Calculated properties

reaction of the HF$_{2}$⁻ anion with Ti(OH)$_{3}$–OTi(OH)$_{3}$ (model compound for TiO$_{2}$) that cleaves the Ti–O linkage in water, 3 further explicit waters, etchant at 1 mol/L, a path on which the metal first binds the new group by PBE0-D3(BJ)/SMD//B3LYP-D4 (remark: this method missed its lab check; the metal has fewer neighbors than in many solids, so may react far more easily than its film; the metal may hold too few waters; ωB97M-V's barriers on metals are below measured ones; forms with a further bridge, which can be much lower, were left out) => Gibbs energy barrier at 25 °C (largest rise from the reactants or any minimum reached first) 49.1 kJ/mol, log10 of the Eyring rate per bond in s⁻¹ (25 °C, 1 mol/L of etchant) 4.2
ordered Hf$_{0.5}$Zr$_{0.5}$O$_{2}$ in Pc, N substitutional on O, polar orthorhombic phase, Hf and Zr in alternate (001) planes, charge +2, at a 3-fold site of O, C1 symmetry, local vibrational mode: the only one, mainly a stretch of O-N by RPBE at r2SCAN's lattice (remark: its lab check passed, but had no case like this) => harmonic wavenumber 942 cm-1
La–Ce co-doped polar o-phase Hf$_{0.5}$Zr$_{0.5}$O$_{2}$ (Pca2_1) with La on 6.25% and Ce on 3.12% of cation sites, compensated by vacancies on 1.56% of O sites, stress-free, one quasi-random Zr15Hf14La2CeO63 cell, uniform polarization reversal through the tetragonal structure by r2SCAN+rVV10 (remark: the tetragonal structure is distorted) => mean travel of the anions relative to the cations 0.502 Å, effective charge of an anion over its travel -1.96 e
tetragonal TiSrO$_{3}$, Mn substitutional on Ti, net spin 4 μB at charge -1 and 5 μB at charge -2 by HISS (remark: depends on the cell's size; may include a distortion of the host itself; such values missed their lab check) => vertical photoionization energy (electron release from charge -2) 2.48 eV, vertical emission energy if radiative (hole capture at charge -2) 1.58 eV
4H-SiC, vanadium substitutional on Si neighboring a Sc substitutional on Si, on the quasi-cubic site of Si and the quasi-cubic site of Si, net spin 0 μB at charge 0 and 1 μB at charge -1, in a metastable form at charge 0 by r2SCAN meta-GGA (remark: such energies were too low in their lab check) => vertical emission energy if radiative (electron capture at charge 0) 0.82 eV, vertical photoionization energy (electron release from charge -1) 1.45 eV, vertical emission energy if radiative (hole capture at charge -1) 1.15 eV, vertical photoionization energy (hole release from charge 0) 1.78 eV
Mg-doped polar orthorhombic HfO$_{2}$ (Pca2₁) with Mg on 3.12% of cation sites and charge-compensating vacancies on 1.56% of O sites, (001) film at +2% biaxial strain, one quasi-random Hf31MgO63 cell, uniform polarization reversal with oxygen crossing the cation planes, through Pbcm by r2SCAN meta-GGA (remark: not checked against measurements) => switching barrier 182.3 meV per formula unit, energy of the reversed state relative to the start, with the dopants left in place 0.0 meV per formula unit, spontaneous polarization (half the charge switched along c) 71.8 μC/cm²
S at a subsurface interstitial site of Si-terminated tetragonal WSi$_{2}$(112), 1.2 S atoms/nm², most stable site up to 2.15 Å deep by rev-vdW-DF2 (remark: metastable, as a structure with a displaced host atom lies over 1 eV lower) => vibrational frequency of S in the fixed host (lowest of three modes) 306 cm⁻¹, vibrational frequency of S in the fixed host (middle of three modes) 326 cm⁻¹, vibrational frequency of S in the fixed host (highest of three modes) 463 cm⁻¹
thermal ALD of Ni on Ni(111) from Ni(CO)4, then N2O, doses: 10 Pa for 2 s then 100 Pa for 10 s, with 5 s purges by a mean-field microkinetic model on r2SCAN+rVV10//rev-vdW-DF2 (worse than guessing on published processes) (remark: this model missed its lab check; the model has no sink for the precursor's carbon, so any that stays limits growth; unlimited, CVD-like growth from an endless supply of gas, with solid C favoured) => net Ni growth per cycle (200 °C) 870 atoms/nm², net Ni growth per cycle (300 °C) 64000 atoms/nm², net Ni growth per cycle (400 °C) 160000 atoms/nm²
an adatom of Y on free-standing monolayer 1T-PtSe2 by dielectric-dependent range-separated hybrid r2SCAN (remark: a charge is only barely stable) => most stable charge with Fermi level in mid gap 0.00 e, highest stable charge 2 e, lowest stable charge -1 e
single aluminum adatom at an A-type step, with its square microfacet, on Rh(111) by RPBE (remark: the same calculation in r2SCAN+rVV10 missed its lab check on metal adatoms) => adsorption energy at the step's foot, from the free atom (negative if bound) -5.031 eV
*SiH$_{2}$(CH$_{3}$)$_{2}$ → *SiH(CH$_{3}$)$_{2}$ + *H over Co(0001) by r2SCAN+rVV10//rev-vdW-DF2 (remark: the same calculation in rev-vdW-DF2 missed its lab check; it probably has a faster way to split; no saddle was found on the path; further bonds break past the saddle) => energy of the proposed path's top above the adsorbed reactant 0.01 eV, energy of the proposed path's top relative to the gas-phase reactant -0.35 eV
gallium zinc oxide (amorphous, 5 Ga per 1 Zn), Zn atom (bonded to 5 O; to 4 O without the defect; 2.67 Å from the defect) at interstitial H (charge -1; as a hydroxyl; nearest metals Ga at 2.3 Å, Ga at 2.5 Å, Ga at 2.6 Å, Zn at 2.7 Å and Ga at 2.9 Å) by LAK on r2SCAN geometries (remark: such values missed their lab check; a learned potential made the glass; metals trap two of the electrons) => quadrupole coupling C_Q of ⁶⁷Zn 21.7 MHz
lone Al adatom on Al(111) strained biaxially by +3% by r2SCAN+rVV10 (remark: not checked against measurements) => hopping diffusion barrier in the easiest direction 0.057 eV
the aqueous cleavage of the Ti-N bond of Ti(OH)3-NHTi(OH)3 (a cluster model of the oxidised surface of a nitride of Ti) by HO2⁻ (keeping its O-O bond), 3 further explicit waters, etchant at 1 mol/L, a path on which the metal first binds the new group by LC-ωPBE-D3(BJ)/SMD//B3LYP-D4 (remark: this method missed its lab check; the change with temperature is unreliable; the metal has fewer neighbors than in many solids, so may react far more easily than its film; the metal may hold too few waters; ωB97M-V's barriers on metals are below measured ones; forms with a further bridge, which can be much lower, were left out) => log10 of the Eyring rate per bond in s⁻¹ (80 °C, 1 mol/L of etchant) 8.2
indium gallium oxide (amorphous, 1 In per 2 Ga), O atom (bonded to 3 Ga; 3.09 Å from the defect) at interstitial H (charge +1; as a hydroxyl; nearest metals Ga at 2.3 Å, Ga at 2.5 Å, Ga at 2.6 Å, In at 2.8 Å and In at 2.9 Å) by HSE06 on r2SCAN geometries (remark: such values missed their lab check; a learned potential made the glass) => quadrupole coupling C_Q of ¹⁷O 5.60 MHz
niobium nitride (NbN) in P-6m2, dissolved Mn, rich limits set by the pure elements or spontaneous vacancies, ignoring other compounds by r2SCAN meta-GGA (remark: this method missed its lab check) => equilibrium activation energy of diffusion by Nb vacancies, from its most stable site (Nb-rich) 6.02 eV, equilibrium activation energy of diffusion by Nb vacancies, from its most stable site (N-rich) 3.37 eV
atomic N adsorbed on diamond(111), with one H on each top C atom, coverage 1.14 per nm² by r2SCAN+rVV10 (remark: at best metastable, as a reacted form is lower in r2SCAN+rVV10) => net Bader charge on the adsorbate -0.03 e, vacuum level shift on adsorption 0.09 eV, magnitude of the adsorbate's Hirshfeld spin moment 2.90 μB
P substituting for Al at the coincidence interface of Al3Sc(111) with Si-terminated 3C-SiC(111), one solute atom per 1.16 nm², matched at 4:13 surface cells, rotated by 13.9°, SiC strained by 4.1% and 4.1% by DFT (PBEsol) (remark: not checked against measurements; an idealized interface, with no sites tried inside the SiC) => segregation energy from a substitutional site in bulk Al3Sc (negative if bound) (most stable site) -0.81 eV
gallium zinc oxide (amorphous, 2 Ga per 1 Zn), O atom (bonded to 2 Ga and 1 Zn; 2.93 Å from the defect) at interstitial H (charge -1; as H on metal; nearest metals Zn at 1.7 Å, Zn at 1.7 Å, Ga at 2.5 Å, Ga at 3.1 Å and Ga at 3.3 Å) by LAK on r2SCAN geometries (remark: such values missed their lab check; a learned potential made the glass; usually not the lowest form at this charge; includes a lasting rearrangement of the glass) => quadrupole coupling C_Q of ¹⁷O 5.05 MHz
gas-phase ion-pair formation e⁻ + SnCl3(NMe2) → SnCl2(NMe2)⁺ + Cl⁻ + e⁻ by CCSD(T)//ωB97X-D3(BJ) (remark: not checked against measurements) => thermochemical threshold energy at 0 K 7.71 eV
bulk CaF$_{2}$ crystal in Fm-3m, etch reaction CaF2(s) + 2 pyridine(g) → CaF2(py)2(g) (py = pyridine) by r2SCAN+rVV10 => overall reaction energy per atom removed 2.57 eV
Os-Al compound Os$_{2}$Al$_{3}$ in I4/mmm, free-standing 2.2 nm thick (110) film, 10 atomic layers, 300 K, current along [1-10] by r2SCAN meta-GGA (remark: not checked against measurements) => ballistic conductance per width 14.3 G₀/nm, ballistic conductance per cross-sectional area 0.503 ×10¹⁵ S/m², ratio to the bulk's ballistic conductance per area 0.902, ratio to the bulk's conductivity (at the same constant relaxation time) 0.553
2×1 reconstructed Si$_{0.5}$Ge$_{0.5}$(100) surface, each dimer atom bearing one H, with O added at a density of 6.5 per square nanometre, recoil ejection of O from the surface, kick along the outward normal to the O atom, which has 1 O-Ge and 1 O-Si bonds to the surface and lies 1.23 Å below the highest atom, 1.22 nm² cell at 0 K by r2SCAN meta-GGA (remark: Bader's method divides the host's own bonds unreliably) => mean Bader charge of the Ge bonded to it (before the kick) 0.76 e, mean Bader charge of the Si bonded to it (before the kick) 3.07 e
bare Pd(111) surface, F atom (in F2N; bonded to N; one of 2 alike) of reacted NF3 (split into F2N (on Pd) and F (on Pd)), coverage 0.95 per nm² by r2SCAN+rVV10 (remark: other products may be lower) => bond length F-N 1.41 Å, height above the adsorbate-free surface's top heavy atom 2.5 Å